First-principles data

## low-density a-InGaZnO<sub>4</sub> (ρ = 4.75 g/cm³), O atom (neighbours Zn at 1.90 Å (which has 4 O), In at 2.08 Å (4 O), In at 2.15 Å (5 O); 3.02 Å from the defect) at an O vacancy (charge +1; the missing O was bonded to 1 In and 2 Zn; nearest metals In at 1.9 Å, Zn at 2.4 Å, Zn at 2.7 Å, Ga at 3.2 Å and Ga at 3.4 Å)
r2SCAN results
remark: a learned potential made the glass; this form is never the stable one in HSE06
spin-up minus spin-down s-electron count in the atomic PAW sphere: 0.010 electrons
p-electron spin moment of the atom within its PAW sphere: 0.068 electrons